Computed values

## freestanding HfO₂ membrane with (-111) faces and 5 cation layers, derived from the monoclinic P21/c polymorph, with 5 H2O taken up on each face per 44 Å² cell
r²SCAN+rVV10 results
remark: not checked against measurements
surface stress along the cell's 6.69 Å edge (positive if tensile): 0.91 N/m
surface stress perpendicular to the cell's 6.69 Å edge (positive if tensile): 1.56 N/m
magnitude of the shear surface stress along the cell's 6.69 Å edge: 0.27 N/m